Task: estimate the optB88-vdW result for CuGe4Se3Te2 (#107) (at 3 GPa).
Answer: cell volume per atom 23.3 Å3/atom

Task: estimate the HSE06 result for CrCu5 (#8).
Answer: calculated E_gap 0.00 eV

Q: What does LDA give for CoIn (Pm-3m)?
A: The net magnetic moment μ is 0.15 Bohr magnetons per atom.

Task: estimate the PBEsol result for Mn2GeSe4 (#121) (-0.8% uniaxial strain along [001]).
Answer: uniaxial normal stress (compression negative) -0.164 GPa

Q: What does PBEsol give for Hg3BeS2Se2 (#35)?
A: The bulk modulus B is 61 GPa.

Task: estimate the LDA result for Zn3InAlS6 (#146) (on the lattice of Zn3InAlSe6).
Answer: electron band mass 0.20 m₀

Q: What does PET-MAD-S 1.6 (machine-learned potential) give for Au7Al3 (#12) (remark: without LO-TO splitting)?
A: The highest-frequency Γ mode without LO–TO splitting is 301 cm⁻¹.

Task: estimate the HSE06 result for TaTi5Pt2 (#115).
Answer: stiffness matrix element C33 329.1 GPa, stiffness matrix element C44 70.63 GPa, Hill-averaged Poisson ratio 0.313, polycrystalline longitudinal sound velocity 5.291 km s⁻¹, isotropic aggregate V_S 2.761 km s⁻¹ and Debye temperature derived from elastic moduli 365.3 K